With vdW-DF-cx, we obtain for the MoRu (100) surface (C2) (film thickness 10.5 Å) a N(E) within ~0.2 eV of EF of 1.056 states/eV per atom.
With r²SCAN+rVV10, we obtain for TaSe2 (R-3m) a N(E) within ~0.2 eV of EF of 0.529 states/eV per atom and a mean carrier speed at the Fermi energy of 5.073 10⁵ m/s.
With r²SCAN, we obtain for the Ir2ZnGa (110) surface (P4/mmm) (film thickness 12.7 Å) (remark: doubtful) a N(E) within ~0.2 eV of EF of 0.501 states/eV per atom.
Calculations on the Hf2PdCu2 (101) surface (P4/mbm) (film thickness 12.3 Å) with vdW-DF yield a N(E) within ~0.2 eV of EF of 0.843 states/eV per atom.
With r²SCAN+SOC, we obtain for the YIrSi (010) surface (Pnma) (film thickness 6.3 Å) a N(E) within ~0.2 eV of EF of 0.559 states/eV per atom.
With HSE06, we obtain for the Nb5Ir4Pd (101) surface (P4/mmm) (film thickness 11.2 Å) a N(E) within ~0.2 eV of EF of 0.614 states/eV per atom.
With PBEsol, we obtain for the (110) surface of La2AgCu (P4/mmm) (7.9 Å film) a N(E) within ~0.2 eV of EF of 1.205 states/eV per atom.
Calculations on the Zr2PdAl (110) surface (P4/mmm) (film thickness 4.2 Å) with PBEsol yield a N(E) within ~0.2 eV of EF of 1.626 states/eV per atom.
With PBEsol, we obtain for the rutile vanadium dioxide (110) surface (film thickness 9.6 Å) a N(E) within ~0.2 eV of EF of 0.381 states/eV per atom, a near-EF spin polarization of 80.10 % and a largest atomic spin magnetic moment of 1.268 Bohr magnetons.
With LDA, we obtain for the MnAu6Ag2 (001) surface (C2/m) (film thickness 16.4 Å) a N(E) within ~0.2 eV of EF of 0.356 states/eV per atom, a near-EF spin polarization of -15.84 % and a largest atomic spin magnetic moment of 4.131 Bohr magnetons.
Calculations on the Ru4IrNiAl4 (110) surface (P4mm) (film thickness 8.3 Å) with r²SCAN yield a N(E) within ~0.2 eV of EF of 0.917 states/eV per atom.
Calculations on the manganese monogermanide (10-10) surface (P6/mmm) (film thickness 11.6 Å) with HISS yield a N(E) within ~0.2 eV of EF of 0.320 states/eV per atom, a near-EF spin polarization of -4.15 % and a largest atomic spin magnetic moment of 4.025 Bohr magnetons.
Calculations on the Y2NBi (100) surface (P4/nmm) (film thickness 6.8 Å) with r²SCAN yield a N(E) within ~0.2 eV of EF of 0.156 states/eV per atom.
With r²SCAN, we obtain for the Zr2VMnGe2 (001) surface (P-4m2) (film thickness 7.1 Å) (remark: doubtful) a N(E) within ~0.2 eV of EF of 0.796 states/eV per atom, a near-EF spin polarization of -25.38 % and a largest atomic spin magnetic moment of 2.956 Bohr magnetons.
With PBEsol, we obtain for the ThPtAl (10-10) surface (P-62m) (film thickness 18.7 Å) a N(E) within ~0.2 eV of EF of 0.583 states/eV per atom.
Calculations on the Sc4Ru3Co (100) surface (I4/mmm) (film thickness 4.4 Å) with r²SCAN yield a N(E) within ~0.2 eV of EF of 0.734 states/eV per atom, a near-EF spin polarization of -27.87 % and a largest atomic spin magnetic moment of 1.901 Bohr magnetons.